Calculated properties

| crystal | system | theory | remark | ground-state IAO charge of Si [e] |
|---|---|---|---|---|
| model structure 3 for the SiO2-on-Si(001) system | Si atom (bonded to 3 Si at 2.34 to 2.35 Å; 0.0 Å from the defect's centre; 0.7 Å into the Si from the interface) at a Si dangling bond (backed by three Si, a model of the Pb1 centre) (charge -1; 0.7 Å into the Si from the interface) in a stack | HSE06 | one small model of the interface | -0.39 |